Task: estimate the optPBE-vdW result for AlP₃ in R3̄m.
Answer: elastic constant C33 92.22 GPa, elastic constant C44 22.13 GPa, Poisson's ratio (Hill average) 0.261, longitudinal speed of sound in a polycrystal 6.419 km/s, transverse speed of sound in a polycrystal 3.651 km/s and elastic Debye temperature 464.3 K

Task: estimate the GGA-PBEsol result for Ti2ZnGa3 in R-3m.
Answer: elastic constant C33 258.2 GPa, elastic constant C44 89.79 GPa, Drude plasma energy (mean over directions) 2.372 eV, Drude plasma energy (in the basal plane) 2.432 eV, Drude plasma energy (along c) 2.248 eV and resistivity times mean free path, ρλ (mean over directions) 21.93 10⁻¹⁶ Ω m²

Task: estimate the GGA-PBEsol result for CdSn₂As₂ in R3̄m.
Answer: elastic constant C33 81.91 GPa, elastic constant C44 23.44 GPa, Poisson's ratio (Hill average) 0.306, longitudinal speed of sound in a polycrystal 3.655 km/s, transverse speed of sound in a polycrystal 1.932 km/s and elastic Debye temperature 223.0 K

Task: estimate the rVV10 result for ZrWSSe₃ in P3m1.
Answer: elastic constant C33 51.76 GPa, elastic constant C44 7.41 GPa and Poisson's ratio (Hill average) 0.305

Q: What does optB88-vdW give for CsLi2ScBr6 in R-3?
A: The elastic constant C33 is 28.29 GPa, the elastic constant C44 is 6.11 GPa, the Poisson's ratio (Hill average) is 0.296, the longitudinal speed of sound in a polycrystal is 2.929 km/s, the transverse speed of sound in a polycrystal is 1.577 km/s and the elastic Debye temperature is 164.5 K.

Q: What does r2SCAN meta-GGA give for ordered Mg₀.₂₅Hg₀.₇₅Te in I4̄2m?
A: The elastic constant C33 is 50.00 GPa, the elastic constant C44 is 19.75 GPa, the Poisson's ratio (Hill average) is 0.344, the longitudinal speed of sound in a polycrystal is 2.926 km/s, the transverse speed of sound in a polycrystal is 1.428 km/s and the elastic Debye temperature is 145.9 K.

Q: What does GGA-PBEsol give for TaPd₆In in P4/mmm?
A: The elastic constant C33 is 280.6 GPa, the elastic constant C44 is 103.7 GPa, the Poisson's ratio (Hill average) is 0.304, the longitudinal speed of sound in a polycrystal is 5.004 km/s, the transverse speed of sound in a polycrystal is 2.655 km/s and the elastic Debye temperature is 356.0 K.

Task: estimate the GGA-PBEsol result for Ir₃PtGa₄ in P4/mmm.
Answer: elastic constant C33 274.8 GPa, elastic constant C44 42.26 GPa, Poisson's ratio (Hill average) 0.380, longitudinal speed of sound in a polycrystal 4.446 km/s, transverse speed of sound in a polycrystal 1.958 km/s and elastic Debye temperature 272.9 K

Task: estimate the GGA-PBEsol result for NbWRuC in P6̄m2.
Answer: elastic constant C33 533.5 GPa, elastic constant C44 86.71 GPa, Poisson's ratio (Hill average) 0.314, longitudinal speed of sound in a polycrystal 6.086 km/s, transverse speed of sound in a polycrystal 3.172 km/s and elastic Debye temperature 448.1 K

Q: What does HSE06 hybrid DFT give for Y₄InZn in P4/mmm?
A: The elastic constant C33 is 75.13 GPa, the elastic constant C44 is 46.20 GPa, the Poisson's ratio (Hill average) is 0.237, the longitudinal speed of sound in a polycrystal is 4.265 km/s, the transverse speed of sound in a polycrystal is 2.503 km/s and the elastic Debye temperature is 271.9 K.

Q: What does GGA-PBEsol give for Ta₄SiC₂Sb in P6̄m2?
A: The elastic constant C33 is 316.3 GPa, the elastic constant C44 is 147.3 GPa, the Poisson's ratio (Hill average) is 0.315, the longitudinal speed of sound in a polycrystal is 5.134 km/s, the transverse speed of sound in a polycrystal is 2.668 km/s and the elastic Debye temperature is 364.8 K.

Q: What does GGA-PBEsol give for Pb₃Si₅ in I4̄2m?
A: The elastic constant C33 is 86.74 GPa, the elastic constant C44 is 42.03 GPa, the Poisson's ratio (Hill average) is 0.253, the longitudinal speed of sound in a polycrystal is 4.109 km/s, the transverse speed of sound in a polycrystal is 2.363 km/s and the elastic Debye temperature is 261.5 K.